Calculated properties

[ωB97M-V//ωB97X-D3(BJ)] gaseous GeCl3(dmae), name: trichloro(2-dimethylaminoethoxy)germane: Cl 3p weight in the excess-electron MO of the rearranged anion = 42 %, Ge 4s weight in the excess-electron MO of the rearranged anion = 30 %, Ge 4p weight in the excess-electron MO of the rearranged anion = 13 %, O 2p weight in the excess-electron MO of the rearranged anion = 4 %, root-mean-square (RMS) radius of the attached electron's orbital in the structurally rearranged anion = 2.3 Å